Relaxed structures from a DFT study of Co(CO)4 adsorbed on Co/Si-terminated CoSi(100) precovered with 5.1 CH3 per nm²

They can include metastable forms and reference structures, such as a clean host or a free molecule. Learned potentials proposed many of the starting structures, and made any amorphous part.

A slab (C10Co49H18O4Si48), relaxed in rev-vdW-DF2 with the first 48 atoms held:
129
Lattice="12.4992 0 0 -3.1248 9.3744 0 0 0 27.5" pbc="T T F"
Co 0 2.219 6
Co 6.25 2.219 6
Co 3.125 5.344 6
Co 9.374 5.344 6
Co 0 8.469 6
Co 6.25 8.469 6
Si 0.983 0 6.055
Si 7.232 0 6.055
Si 4.107 3.125 6.055
Si 10.357 3.125 6.055
Si 0.983 6.25 6.055
Si 7.232 6.25 6.055
Si 4.687 0.58 6.874
Si 10.937 0.58 6.874
Co 2.468 1.562 6.929
Co 8.718 1.562 6.929
Si 1.562 3.704 6.874
Si 7.812 3.704 6.874
Co -0.657 4.687 6.929
Co 5.593 4.687 6.929
Si -1.562 6.829 6.874
Si 4.687 6.829 6.874
Co 2.468 7.812 6.929
Co 8.718 7.812 6.929
Co 4.687 2.468 8.21
Co 10.937 2.468 8.21
Co 1.562 5.593 8.21
Co 7.812 5.593 8.21
Co -1.562 8.718 8.21
Co 4.687 8.718 8.21
Si 0.58 1.562 8.264
Si 6.829 1.562 8.264
Si 3.704 4.687 8.264
Si 9.954 4.687 8.264
Si 0.58 7.812 8.264
Si 6.829 7.812 8.264
Co 5.344 0 9.138
Co 11.594 0 9.138
Si 3.125 0.983 9.084
Si 9.374 0.983 9.084
Co 2.219 3.125 9.138
Co 8.469 3.125 9.138
Si 0 4.107 9.084
Si 6.25 4.107 9.084
Co -0.906 6.25 9.138
Co 5.344 6.25 9.138
Si 3.125 7.232 9.084
Si 9.374 7.232 9.084
Co 0.025 2.224 10.42
Co 6.256 2.236 10.418
Co 3.15 5.355 10.397
Co 9.381 5.356 10.411
Co 0.003 8.484 10.414
Co 6.281 8.482 10.407
Si 7.234 0.002 10.479
Si 4.104 3.114 10.514
Si 10.357 3.121 10.476
Si 0.983 6.246 10.477
Si 7.229 6.251 10.491
Si -2.15 9.366 10.512
Si 4.686 0.555 11.312
Si 10.962 0.561 11.312
Si 1.602 3.68 11.312
Si 7.814 3.679 11.32
Co -0.63 4.645 11.323
Si -1.569 6.802 11.324
Si 4.714 6.814 11.299
Co 2.485 7.764 11.326
Co 2.471 1.525 11.388
Co 8.736 1.518 11.353
Co 5.564 4.671 11.38
Co 8.726 7.781 11.359
Co 10.97 2.482 12.543
Co 1.622 5.588 12.545
Co 4.746 8.698 12.533
Co 4.697 2.43 12.617
Co 7.819 5.586 12.562
Co -1.563 8.69 12.601
Si 0.597 1.534 12.839
Si 6.826 1.554 12.782
Si 9.933 4.71 12.766
Si 0.564 7.825 12.758
Si 6.875 7.809 12.833
Si 3.738 4.704 12.903
Co 8.469 3.066 13.427
Co -0.849 6.169 13.377
Co 2.27 9.301 13.368
Co 2.284 3.062 13.459
Si 0.094 4.029 13.518
Co 5.391 6.218 13.517
Co 8.517 9.306 13.477
Si 9.521 0.914 13.575
Si 6.349 4.051 13.597
Si 3.225 7.18 13.551
Si 3.229 0.832 13.722
Si 9.506 7.156 13.767
C 3.316 3.762 15.076
H 2.258 9.041 15.144
C 8.825 1.635 15.209
H 8.401 2.709 15.182
C -0.44 4.785 15.206
H -0.78 5.884 15.173
C 5.603 6.66 15.239
C 2.625 7.948 15.209
C 11.752 0.384 15.419
Co 4.874 4.663 15.458
C 2.898 0.511 15.582
H 7.999 1.042 15.621
H 11.746 1.469 15.606
O 2.312 3.307 15.566
C 9.151 6.674 15.59
H -1.271 4.248 15.684
H 9.172 5.577 15.678
H 1.787 7.41 15.672
H -0.215 8.798 15.751
H -2.926 9.344 15.787
H 1.938 0.914 15.92
H 9.637 1.716 15.943
H 0.437 4.806 15.867
H 8.183 7.042 15.944
H 3.471 8.027 15.905
H 7.8 9.286 15.969
O 5.885 7.439 16.079
H 3.694 0.976 16.186
H 9.939 7.1 16.233
C 5.956 3.571 16.311
C 4.061 5.377 16.863
O 6.516 2.814 16.987
O 3.539 5.751 17.821

A slab (C10Co49H18O4Si48), relaxed in rev-vdW-DF2 with the first 48 atoms held:
129
Lattice="12.4992 0 0 -3.1248 9.3744 0 0 0 27.5" pbc="T T F"
Co 0 2.219 6
Co 6.25 2.219 6
Co 3.125 5.344 6
Co 9.374 5.344 6
Co 0 8.469 6
Co 6.25 8.469 6
Si 0.983 0 6.055
Si 7.232 0 6.055
Si 4.107 3.125 6.055
Si 10.357 3.125 6.055
Si 0.983 6.25 6.055
Si 7.232 6.25 6.055
Si 4.687 0.58 6.874
Si 10.937 0.58 6.874
Co 2.468 1.562 6.929
Co 8.718 1.562 6.929
Si 1.562 3.704 6.874
Si 7.812 3.704 6.874
Co -0.657 4.687 6.929
Co 5.593 4.687 6.929
Si -1.562 6.829 6.874
Si 4.687 6.829 6.874
Co 2.468 7.812 6.929
Co 8.718 7.812 6.929
Co 4.687 2.468 8.21
Co 10.937 2.468 8.21
Co 1.562 5.593 8.21
Co 7.812 5.593 8.21
Co -1.562 8.718 8.21
Co 4.687 8.718 8.21
Si 0.58 1.562 8.264
Si 6.829 1.562 8.264
Si 3.704 4.687 8.264
Si 9.954 4.687 8.264
Si 0.58 7.812 8.264
Si 6.829 7.812 8.264
Co 5.344 0 9.138
Co 11.594 0 9.138
Si 3.125 0.983 9.084
Si 9.374 0.983 9.084
Co 2.219 3.125 9.138
Co 8.469 3.125 9.138
Si 0 4.107 9.084
Si 6.25 4.107 9.084
Co -0.906 6.25 9.138
Co 5.344 6.25 9.138
Si 3.125 7.232 9.084
Si 9.374 7.232 9.084
Co 0.02 2.249 10.41
Co 6.27 2.238 10.416
Co 9.392 5.344 10.417
Co 3.138 5.351 10.418
Co 0.017 8.462 10.418
Co 6.271 8.474 10.408
Si 0.987 0.008 10.46
Si 4.107 3.137 10.493
Si 10.357 3.134 10.487
Si 0.984 6.221 10.516
Si 7.228 6.238 10.491
Si 4.11 9.363 10.484
Si 10.955 0.546 11.307
Si 4.708 0.55 11.301
Co 2.483 1.523 11.328
Si 1.583 3.69 11.333
Si 7.827 3.681 11.329
Si -1.552 6.818 11.3
Si 4.706 6.798 11.329
Co 8.723 7.797 11.29
Co 8.727 1.507 11.356
Co -0.643 4.67 11.407
Co 5.587 4.68 11.392
Co 2.496 7.753 11.351
Co 10.953 2.428 12.532
Co -1.539 8.753 12.539
Co 4.716 2.46 12.554
Co 1.595 5.585 12.639
Co 7.852 5.609 12.588
Co 4.737 8.691 12.555
Si 6.815 1.545 12.778
Si 0.554 1.563 12.766
Si 9.975 4.646 12.822
Si 0.577 7.798 12.756
Si 6.865 7.81 12.838
Si 3.725 4.666 12.918
Co 2.252 3.033 13.401
Co 8.494 3.043 13.411
Si 9.461 7.165 13.419
Co 2.222 9.295 13.405
Co -0.919 6.251 13.5
Co 8.54 9.219 13.526
Si 3.239 0.911 13.57
Si 9.528 0.894 13.597
Si 6.371 4.036 13.595
Co 5.398 6.211 13.565
Si 3.222 7.172 13.609
Si 0.138 4.03 13.708
C 2.574 1.644 15.225
C 8.878 1.637 15.243
H 8.463 2.71 15.201
H 2.257 2.754 15.195
C 2.602 7.986 15.24
H 2.147 9.048 15.167
C 5.594 6.795 15.269
C -0.909 6.908 15.382
C -0.362 3.781 15.542
H -0.902 8.001 15.499
C 8.611 9.28 15.523
H 1.705 1.111 15.63
H 8.07 1.044 15.689
Co 5.679 4.793 15.732
H 1.808 7.406 15.725
H 11.653 0.953 15.843
H -0.222 2.722 15.799
H 11.096 4.065 15.75
H 0.021 6.491 15.793
H 9.722 1.718 15.942
H -1.76 6.497 15.949
H 3.446 8.137 15.924
H -2.929 8.877 15.878
H 3.395 1.648 15.954
C 5.716 3.059 15.983
O 5.677 7.723 15.999
H 7.8 8.706 15.989
H 0.306 4.382 16.177
O 5.775 1.953 16.328
C 7.234 5.186 16.52
C 4.123 5.039 16.579
O 8.249 5.401 17.026
O 3.11 5.125 17.127

A slab (C10Co49H18O4Si48), relaxed in rev-vdW-DF2 with the first 48 atoms held:
129
Lattice="12.4992 0 0 -3.1248 9.3744 0 0 0 27.5" pbc="T T F"
Co 0 2.219 6
Co 6.25 2.219 6
Co 3.125 5.344 6
Co 9.374 5.344 6
Co 0 8.469 6
Co 6.25 8.469 6
Si 0.983 0 6.055
Si 7.232 0 6.055
Si 4.107 3.125 6.055
Si 10.357 3.125 6.055
Si 0.983 6.25 6.055
Si 7.232 6.25 6.055
Si 4.687 0.58 6.874
Si 10.937 0.58 6.874
Co 2.468 1.562 6.929
Co 8.718 1.562 6.929
Si 1.562 3.704 6.874
Si 7.812 3.704 6.874
Co -0.657 4.687 6.929
Co 5.593 4.687 6.929
Si -1.562 6.829 6.874
Si 4.687 6.829 6.874
Co 2.468 7.812 6.929
Co 8.718 7.812 6.929
Co 4.687 2.468 8.21
Co 10.937 2.468 8.21
Co 1.562 5.593 8.21
Co 7.812 5.593 8.21
Co -1.562 8.718 8.21
Co 4.687 8.718 8.21
Si 0.58 1.562 8.264
Si 6.829 1.562 8.264
Si 3.704 4.687 8.264
Si 9.954 4.687 8.264
Si 0.58 7.812 8.264
Si 6.829 7.812 8.264
Co 5.344 0 9.138
Co 11.594 0 9.138
Si 3.125 0.983 9.084
Si 9.374 0.983 9.084
Co 2.219 3.125 9.138
Co 8.469 3.125 9.138
Si 0 4.107 9.084
Si 6.25 4.107 9.084
Co -0.906 6.25 9.138
Co 5.344 6.25 9.138
Si 3.125 7.232 9.084
Si 9.374 7.232 9.084
Co 0.024 2.225 10.417
Co 6.236 2.219 10.448
Co 9.382 5.339 10.405
Co 3.149 5.358 10.413
Co 0.024 8.479 10.405
Co 6.266 8.484 10.412
Si 0.984 0.014 10.471
Si 4.099 3.122 10.534
Si 10.363 3.101 10.494
Si 0.987 6.249 10.476
Si 7.227 6.247 10.467
Si 4.112 9.369 10.496
Si 4.687 0.528 11.311
Si 10.972 0.558 11.327
Co 8.785 1.519 11.349
Si 1.58 3.68 11.31
Si 7.776 3.684 11.328
Co -0.63 4.636 11.326
Si -1.543 6.791 11.288
Si 4.711 6.796 11.316
Co 8.731 7.767 11.314
Co 2.462 1.554 11.394
Co 5.585 4.68 11.364
Co 2.484 7.769 11.374
Co 1.597 5.569 12.534
Co 7.867 5.619 12.537
Co -1.551 8.691 12.508
Co 10.998 2.466 12.606
Co 4.704 8.652 12.564
Si 6.929 1.559 12.705
Co 4.637 2.299 12.713
Si 9.976 4.695 12.723
Si 3.711 4.736 12.806
Si 0.589 7.798 12.789
Si 6.832 7.846 12.762
Si 0.59 1.551 12.882
Co 8.558 3.061 13.388
Co -0.891 6.182 13.397
Co 2.302 9.316 13.393
Co 8.519 9.273 13.395
Co 2.23 3.094 13.555
Si 0.084 4.06 13.573
Co 5.463 6.158 13.584
Si 9.496 7.152 13.56
Si 3.023 0.778 13.664
Si 9.531 0.918 13.743
Si 3.198 7.157 13.701
Si 6.777 4.287 14.049
C 5.136 2.044 14.553
Co 4.7 3.758 14.682
O 5.578 1.063 15.161
H 9.008 3.341 15.175
C -0.534 4.851 15.222
H -0.992 5.915 15.156
C 8.929 7.911 15.24
H 8.562 9.005 15.198
C 2.118 3.141 15.298
C 5.604 6.564 15.263
C 2.738 0.281 15.496
C 8.032 3.845 15.462
C 2.637 7.005 15.529
C 9.088 0.695 15.592
H 1.554 7.168 15.616
H -0.176 8.582 15.607
H 1.68 0.458 15.74
H -1.331 4.263 15.699
H 8.115 7.368 15.735
H 8.015 0.847 15.781
H 8.365 4.806 15.884
H 0.308 4.981 15.912
H 2.882 6.002 15.912
H 9.806 7.971 15.899
H 6.237 9.068 15.94
H 3.153 7.759 16.143
H 3.358 0.845 16.202
H 9.663 1.428 16.182
H 7.574 3.206 16.227
O 1.884 3.162 16.439
C 4.892 3.943 16.406
O 5.748 6.841 16.383
O 5.039 3.99 17.553

A slab (C10Co49H18O4Si48), relaxed in rev-vdW-DF2 with the first 48 atoms held:
129
Lattice="12.4992 0 0 -3.1248 9.3744 0 0 0 27.5" pbc="T T F"
Co 0 2.219 6
Co 6.25 2.219 6
Co 3.125 5.344 6
Co 9.374 5.344 6
Co 0 8.469 6
Co 6.25 8.469 6
Si 0.983 0 6.055
Si 7.232 0 6.055
Si 4.107 3.125 6.055
Si 10.357 3.125 6.055
Si 0.983 6.25 6.055
Si 7.232 6.25 6.055
Si 4.687 0.58 6.874
Si 10.937 0.58 6.874
Co 2.468 1.562 6.929
Co 8.718 1.562 6.929
Si 1.562 3.704 6.874
Si 7.812 3.704 6.874
Co -0.657 4.687 6.929
Co 5.593 4.687 6.929
Si -1.562 6.829 6.874
Si 4.687 6.829 6.874
Co 2.468 7.812 6.929
Co 8.718 7.812 6.929
Co 4.687 2.468 8.21
Co 10.937 2.468 8.21
Co 1.562 5.593 8.21
Co 7.812 5.593 8.21
Co -1.562 8.718 8.21
Co 4.687 8.718 8.21
Si 0.58 1.562 8.264
Si 6.829 1.562 8.264
Si 3.704 4.687 8.264
Si 9.954 4.687 8.264
Si 0.58 7.812 8.264
Si 6.829 7.812 8.264
Co 5.344 0 9.138
Co 11.594 0 9.138
Si 3.125 0.983 9.084
Si 9.374 0.983 9.084
Co 2.219 3.125 9.138
Co 8.469 3.125 9.138
Si 0 4.107 9.084
Si 6.25 4.107 9.084
Co -0.906 6.25 9.138
Co 5.344 6.25 9.138
Si 3.125 7.232 9.084
Si 9.374 7.232 9.084
Co 0.008 2.218 10.41
Co 6.272 2.22 10.417
Co 3.14 5.36 10.415
Co 9.4 5.353 10.408
Co 0.028 8.478 10.414
Co 6.256 8.482 10.422
Si 4.113 3.119 10.477
Si 10.352 3.117 10.486
Si 7.234 6.244 10.485
Si 0.986 6.26 10.481
Si -2.14 9.363 10.48
Si 4.102 9.364 10.519
Si 4.707 0.564 11.313
Si 10.94 0.552 11.322
Co 2.49 1.52 11.347
Si 1.572 3.678 11.305
Si 7.842 3.671 11.324
Co 5.621 4.638 11.333
Co -0.654 4.673 11.3
Si -1.533 6.801 11.317
Si 4.692 6.807 11.329
Co 8.712 1.545 11.387
Co 2.476 7.787 11.378
Co 8.742 7.752 11.355
Co 7.87 5.562 12.548
Co -1.512 8.7 12.545
Co 4.723 2.484 12.555
Co 10.959 2.484 12.579
Co 1.577 5.592 12.552
Co 4.696 8.704 12.622
Si 0.571 1.532 12.751
Si 3.687 4.696 12.754
Si 9.991 4.683 12.828
Si 0.598 7.782 12.84
Si 6.817 7.802 12.78
Si 6.851 1.545 12.866
Co 2.198 3.065 13.429
Co 5.391 6.161 13.389
Co 8.498 9.294 13.391
Si 0.091 4.037 13.451
Co -0.849 6.11 13.53
Co 2.244 9.33 13.477
Si 3.244 0.918 13.574
Si 9.483 0.906 13.604
Co 8.528 3.076 13.574
Si 6.361 4.032 13.585
Si 9.531 7.158 13.594
Si 3.249 7.157 13.732
C 2.517 1.639 15.212
H 2.067 2.702 15.195
C 5.684 4.783 15.225
H 5.333 5.879 15.175
C 8.882 7.919 15.233
H 8.463 8.99 15.179
C 8.774 3.725 15.265
C 5.482 0.454 15.396
C -0.779 6.339 15.512
C 2.792 6.718 15.54
H 1.69 1.028 15.602
H 5.415 1.535 15.583
H 4.82 4.235 15.626
H 6.465 0.103 15.732
H 2.806 5.623 15.658
H 8.077 7.328 15.687
H -0.657 7.409 15.747
Co 9.069 1.797 15.792
H 1.797 7.086 15.811
O 8.812 4.706 15.929
H 0.092 5.787 15.893
H 9.728 8.01 15.928
C 8.955 0.057 16.024
H 3.318 1.721 15.958
H 6.494 4.834 15.964
H -1.68 5.954 16.006
H 1.576 9.311 15.975
H 3.533 7.165 16.22
C 10.732 2.171 16.318
O 5.785 8.317 16.347
O -0.698 2.38 16.704
C 7.869 2.167 17.063
O 7.148 2.383 17.936

A slab (C10Co49H18O4Si48), relaxed in rev-vdW-DF2 with the first 48 atoms held:
129
Lattice="12.4992 0 0 -3.1248 9.3744 0 0 0 27.5" pbc="T T F"
Co 0 2.219 6
Co 6.25 2.219 6
Co 3.125 5.344 6
Co 9.374 5.344 6
Co 0 8.469 6
Co 6.25 8.469 6
Si 0.983 0 6.055
Si 7.232 0 6.055
Si 4.107 3.125 6.055
Si 10.357 3.125 6.055
Si 0.983 6.25 6.055
Si 7.232 6.25 6.055
Si 4.687 0.58 6.874
Si 10.937 0.58 6.874
Co 2.468 1.562 6.929
Co 8.718 1.562 6.929
Si 1.562 3.704 6.874
Si 7.812 3.704 6.874
Co -0.657 4.687 6.929
Co 5.593 4.687 6.929
Si -1.562 6.829 6.874
Si 4.687 6.829 6.874
Co 2.468 7.812 6.929
Co 8.718 7.812 6.929
Co 4.687 2.468 8.21
Co 10.937 2.468 8.21
Co 1.562 5.593 8.21
Co 7.812 5.593 8.21
Co -1.562 8.718 8.21
Co 4.687 8.718 8.21
Si 0.58 1.562 8.264
Si 6.829 1.562 8.264
Si 3.704 4.687 8.264
Si 9.954 4.687 8.264
Si 0.58 7.812 8.264
Si 6.829 7.812 8.264
Co 5.344 0 9.138
Co 11.594 0 9.138
Si 3.125 0.983 9.084
Si 9.374 0.983 9.084
Co 2.219 3.125 9.138
Co 8.469 3.125 9.138
Si 0 4.107 9.084
Si 6.25 4.107 9.084
Co -0.906 6.25 9.138
Co 5.344 6.25 9.138
Si 3.125 7.232 9.084
Si 9.374 7.232 9.084
Co 0.018 2.241 10.406
Co 6.272 2.244 10.415
Co 3.145 5.346 10.416
Co 9.386 5.353 10.424
Co 0.022 8.46 10.414
Co 6.254 8.473 10.426
Si 7.232 0.003 10.498
Si 4.114 3.136 10.489
Si 10.352 3.138 10.482
Si 0.974 6.221 10.495
Si 7.233 6.24 10.512
Si -2.141 9.368 10.466
Si 4.711 0.539 11.301
Si 10.953 0.551 11.306
Co 2.49 1.502 11.327
Co 8.729 1.521 11.344
Si 1.585 3.658 11.321
Si 7.82 3.698 11.326
Si -1.543 6.811 11.311
Si 4.705 6.828 11.291
Co 2.47 7.787 11.318
Co 8.748 7.766 11.35
Co -0.643 4.662 11.389
Co 5.593 4.684 11.424
Co 4.716 2.405 12.533
Co 10.957 2.458 12.521
Co -1.521 8.732 12.534
Co 1.573 5.536 12.592
Co 7.843 5.607 12.623
Co 4.729 8.717 12.629
Si 0.56 1.581 12.755
Si 6.836 1.578 12.77
Si 9.975 4.705 12.823
Si 0.6 7.81 12.825
Si 6.857 7.842 12.779
Si 3.745 4.599 12.856
Co 2.271 3.01 13.401
Co 8.525 3.078 13.384
Si 3.142 7.003 13.352
Co 8.487 9.316 13.419
Co -0.834 6.216 13.475
Co 5.413 6.254 13.543
Co 2.319 9.234 13.543
Si 3.263 0.869 13.572
Si 9.49 0.95 13.609
Si 9.52 7.197 13.6
Si 0.131 3.999 13.708
Si 6.353 4.013 13.731
H 8.75 3.056 15.118
C 2.588 1.617 15.211
C 8.929 1.911 15.211
H 2.254 2.722 15.177
C 5.956 6.347 15.204
Co 3.942 7.942 15.161
C 9.003 8.06 15.247
H 8.487 9.098 15.186
C -0.486 6.822 15.343
C 2.457 9.269 15.373
C 5.848 3.479 15.502
C -0.349 3.662 15.536
H -0.536 7.906 15.517
H 1.722 1.078 15.618
H 5.831 2.387 15.557
H 0.506 6.464 15.644
H 8.037 1.534 15.717
H -0.283 2.579 15.722
H 4.852 3.857 15.779
H 11.131 4 15.769
H 8.296 7.473 15.842
H -2.585 8.255 15.826
H 3.41 1.634 15.938
H 9.791 1.888 15.893
H -1.251 6.327 15.962
C 3.206 6.686 16.132
H 6.579 3.857 16.232
H 0.356 4.186 16.198
O 6.497 6.282 16.236
O 5.153 0.293 16.401
C 4.989 8.677 16.416
O 2.773 5.832 16.78
O 5.598 8.991 17.344

A slab (C10Co49H18O4Si48, net moment 0.5 μB), relaxed in rev-vdW-DF2 with the first 48 atoms held:
129
Lattice="12.4992 0 0 -3.1248 9.3744 0 0 0 27.5" pbc="T T F"
Co 0 2.219 6
Co 6.25 2.219 6
Co 3.125 5.344 6
Co 9.374 5.344 6
Co 0 8.469 6
Co 6.25 8.469 6
Si 0.983 0 6.055
Si 7.232 0 6.055
Si 4.107 3.125 6.055
Si 10.357 3.125 6.055
Si 0.983 6.25 6.055
Si 7.232 6.25 6.055
Si 4.687 0.58 6.874
Si 10.937 0.58 6.874
Co 2.468 1.562 6.929
Co 8.718 1.562 6.929
Si 1.562 3.704 6.874
Si 7.812 3.704 6.874
Co -0.657 4.687 6.929
Co 5.593 4.687 6.929
Si -1.562 6.829 6.874
Si 4.687 6.829 6.874
Co 2.468 7.812 6.929
Co 8.718 7.812 6.929
Co 4.687 2.468 8.21
Co 10.937 2.468 8.21
Co 1.562 5.593 8.21
Co 7.812 5.593 8.21
Co -1.562 8.718 8.21
Co 4.687 8.718 8.21
Si 0.58 1.562 8.264
Si 6.829 1.562 8.264
Si 3.704 4.687 8.264
Si 9.954 4.687 8.264
Si 0.58 7.812 8.264
Si 6.829 7.812 8.264
Co 5.344 0 9.138
Co 11.594 0 9.138
Si 3.125 0.983 9.084
Si 9.374 0.983 9.084
Co 2.219 3.125 9.138
Co 8.469 3.125 9.138
Si 0 4.107 9.084
Si 6.25 4.107 9.084
Co -0.906 6.25 9.138
Co 5.344 6.25 9.138
Si 3.125 7.232 9.084
Si 9.374 7.232 9.084
Co 0.02 2.228 10.412
Co 6.268 2.227 10.413
Co 3.144 5.352 10.413
Co 9.394 5.353 10.413
Co 0.019 8.476 10.414
Co 6.269 8.477 10.412
Si 4.108 3.119 10.486
Si 10.358 3.122 10.485
Si 0.984 6.246 10.486
Si 7.234 6.245 10.484
Si -2.141 9.37 10.486
Si 4.108 9.371 10.484
Si 4.706 0.552 11.323
Si 10.955 0.556 11.317
Co 8.735 1.522 11.347
Si 1.583 3.68 11.32
Si 7.831 3.678 11.32
Co 5.61 4.644 11.349
Si -1.543 6.804 11.323
Si 4.707 6.804 11.319
Co 8.735 7.772 11.348
Co 2.486 1.52 11.351
Co -0.639 4.647 11.351
Co 2.485 7.771 11.35
Co 4.718 2.479 12.562
Co 10.968 2.48 12.559
Co 1.594 5.608 12.561
Co 7.843 5.604 12.557
Co -1.533 8.729 12.563
Co 4.718 8.733 12.557
Si 0.567 1.561 12.788
Si 6.815 1.559 12.789
Si 3.692 4.685 12.79
Si 9.94 4.682 12.791
Si 0.565 7.808 12.797
Si 6.814 7.812 12.783
Co 2.238 3.058 13.424
Co 8.483 3.056 13.424
Co -0.895 6.181 13.432
Co 5.365 6.182 13.42
Co 2.236 9.306 13.429
Co 8.483 9.315 13.425
Si 3.256 0.927 13.598
Si 9.504 0.932 13.59
Si 0.135 4.054 13.587
Si 6.381 4.054 13.592
Si 3.262 7.176 13.585
Si 9.497 7.178 13.585
H 2.197 2.744 15.218
H 8.462 2.746 15.228
H -0.943 5.853 15.227
H 5.338 5.874 15.216
C 8.814 7.934 15.22
H 2.204 8.983 15.22
H 8.438 9.03 15.197
C 2.608 1.665 15.257
C 8.865 1.665 15.256
C -0.499 4.787 15.252
C 5.74 4.792 15.255
C 2.649 7.916 15.252
H 7.974 7.368 15.646
H 1.794 1.077 15.704
H 8.047 1.084 15.705
H -1.296 4.189 15.713
H 4.918 4.214 15.7
H 1.854 7.332 15.732
H 0.358 4.885 15.935
H 6.595 4.857 15.944
H 3.518 8.017 15.92
H 9.646 7.969 15.938
H 3.458 1.732 15.952
H 9.716 1.737 15.95
O 8.866 4.72 17.037
O -0.073 8.235 17.112
C 9.471 5.503 17.652
C -0.872 7.625 17.698
Co -2.176 6.773 18.547
C 9.076 8.013 18.695
O 8.253 8.827 18.739
C -1.771 6.331 20.244
O -1.535 6.069 21.341
